[DFT-PBEsol] HfO2, free-standing 2D crystal: thickness t measured between outermost atomic centres = 1.914 Å, a = 3.208 Å